Simulation summary

HSE gives FrPtCl₆ (R3̄m, rhombohedral) a formation energy per atom of -0.76 eV per atom.